r2SCAN meta-GGA run on intermetallic Sc6PtCu5 [No. 65] finished: volume = 17.1 A^3/atom
rVV10 run on ordered TaSe0.25S1.75 [No. 160] finished: volume = 20.8 A^3/atom
SOGGA run on Co3Ag2Al [C2/m], (100) surface, 16.2 Å film (remark: doubtful: the cells may differ in a second way, such as a distortion that only some of them made, so their differences needn't come from the stated change) finished: work function Φ = 4.24 eV
r2SCAN meta-GGA run on HgSnS [P3m1], (11-20) surface, 3.9 Å film finished: electron affinity (EA) = 3.63 eV
DFT (PBEsol) run on scandium palladium silicide Sc2PdSi2 [No. 127], (100) surface plane, 9.5 Å film finished: work function Φ = 3.70 eV
r2SCAN meta-GGA run on intermetallic Zr4IrPt(101) [No. 124], 6.3 Å film finished: electronic density of states near the Fermi level (within about 0.2 eV) = 1.005 states/eV per atom
HSE06 hybrid DFT run on Ba4SbBr5 [C2/m], (010) surface, 4.9 Å film finished: calculated direct band gap = 1.791 eV
r2SCAN+rVV10 run on NiAgCu2 [I4/mmm] finished: electronic density of states near the Fermi level (within about 0.4 eV) = 0.583 states/eV per atom
DFT (PBEsol) run on intermetallic La5AgZn4(110) [No. 123], 5.3 Å film (remark: doubtful: the cells may differ in a second way, such as a distortion that only some of them made, so their differences needn't come from the stated change) finished: electronic density of states near the Fermi level (within about 0.2 eV) = 1.440 states/eV per atom
N12 run on Zr6CO2(10-10) [No. 162], 19.5 Å film finished: electronic density of states near the Fermi level (within about 0.2 eV) = 0.855 states/eV per atom
MACE-MPA-0 (machine-learned potential) run on lanthanum rhodium palladium germanide La2RhPdGe4 [No. 38] finished: volume = 21.3 A^3/atom
r2SCAN meta-GGA run on iridium tin selenide IrSnSe [No. 14], (110) surface plane, 8.6 Å film finished: work function Φ = 5.20 eV